When ErCrO4 (I41/a) is calculated with r2SCAN+U, the nearest neighbours (Cr–O) is 1.71 Å and the nearest neighbours (Er–O) is 2.30 Å.